With DFT-r2SCAN, we obtain for RbZn2PPo [I4mm, no. 107] a heat of formation of -0.53 eV/atom.
With PBEsol, from the optical spectrum, we obtain for LiSrTl [P63/mmc, no. 194] (wavelength: 300, thickness: 10) a plasma frequency of the conduction electrons of 3.44 eV.
With r2SCAN+rVV10, we obtain for NaLiBeI4 [I-4, no. 82] a volume of 37.1 Å3/atom.
Calculations on Ca2HoTaO6 [P21/c, no. 14] with DFT-r2SCAN yield a volume of 13.0 Å3/atom.